DFT results

formula  space group  case  functional  remark  result
m-hafnium oxide  -  titanium at the hafnium position adjacent to an oxygen vacancy, charge -2, spin 1, on the O site with 4 Hf at a mean 2.20 Å, about C1 symmetry, nucleus: O with 2 Hf at 1.98 to 2.06 Å and 1 Ti at 2.13 Å, 2.13 Å from the atom with the most spin  PBEsol on HSE06 geometries  -  isotropic ¹⁷O hyperfine constant A_iso 2.86 MHz; ¹⁷O dipolar hyperfine coupling T (A∥ = a_iso + 2T) -0.66 MHz; e²qQ/h for ¹⁷O -0.02 MHz; net unpaired spin inside the atomic Voronoi polyhedron 0.022 electrons
low quartz (silica)  -  oxygen divacancy, charge +1, spin 1/2, about C1 symmetry, nucleus: O with 2 Si at 1.61 to 1.64 Å, 3.35 Å from the atom with the most spin  PBEsol on HSE06 geometries  this charge is never the stable one  isotropic ¹⁷O hyperfine constant A_iso -24.3 MHz; ¹⁷O dipolar hyperfine coupling T (A∥ = a_iso + 2T) -4.63 MHz; e²qQ/h for ¹⁷O -4.82 MHz; net unpaired spin inside the atomic Voronoi polyhedron 0.031 electrons
alpha-Al2O3  R-3c  Ge on Al's site next to a vacancy of O, charge -2, spin 1/2, about C1 symmetry, nucleus: O with 3 Al at 1.76 to 1.83 Å, 2.64 Å from the atom with the most spin  r2SCAN on HSE06 geometries  in a test radical the isotropic part was over 25% off the all-electron value  isotropic ¹⁷O hyperfine constant A_iso -58.4 MHz; ¹⁷O dipolar hyperfine coupling T (A∥ = a_iso + 2T) -8.49 MHz